{"compound": "ZnPbSeTe", "system": "atomically thin sheet, two layers, parallel, Se over Zn", "method": "rVV10", "remark": "doubtful", "ionisation energy [eV]": 5.38}
{"compound": "WSTe", "system": "sheet, two layers, turned 180°, S over W", "method": "LDA", "remark": "doubtful", "ionisation energy [eV]": 3.35}